First-principles data

cubic Si₃N₄; RPBE+D3 (remark: doubtful: it includes the strain energy of another functional's geometry); ΔE (vs. P63/m phase) 97.66 meV per atom